Calculated properties

LAK run on Pb2Zn2SeTe3 (P-4m2) finished: formation energy = -0.5 eV per atom
AM05 run on Y2Cu2Ge (Cmmm, orthorhombic) (remark: doubtful: it includes the strain energy of another functional's geometry) finished: formation energy = -0.4 eV per atom